Simulation summary

| Compound | Case | Functional | Remark | Result |
|---|---|---|---|---|
| near-surface H migration away from the bulk at Al-terminated θ-CuAl2(001) | areal density 1.4 H atoms/nm², from the strongest binding site no more than 2.15 Å below the surface to the strongest one on it, ignoring tunnelling | RPBE + harmonic transition-state theory on rescaled rev-vdW-DF2 geometries and vibrations | not checked against measurements | lg(k/s⁻¹) at 200 °C 9.5; lg(k/s⁻¹) at 300 °C 10.2; lg(k/s⁻¹) at 400 °C 10.7 |
| amorphous SiO2 terminated by -OSi(CH₃)₃ at 2.1 nm⁻² and -OH at 2.1 nm⁻² | etch step (*O)3Si(OSi(CH3)3) + HF(g) + H2O(g) → (*O)2SiF(OSi(CH3)3) + *OH + H2O(g) (HF breaking the Si-O back bond, with H2O as the proton's relay), reaction site: Si, initial bonds to O: 1.59, 1.61, 1.65 and 1.65 Å, bond broken: 1.61 Å, cell area: 1.45 nm² | HSE06-D3(BJ)//r²SCAN+rVV10 with a CCSD(T) cluster correction | not checked against measurements; one patch of a glass that a learned potential made; one site of one small amorphous model | energy of co-adsorption of both molecules prior to reaction (exothermic negative) -0.98 eV; ΔE (separated reactants → separated products) -0.07 eV; reaction energy from separated reactants to adsorbed products -0.47 eV |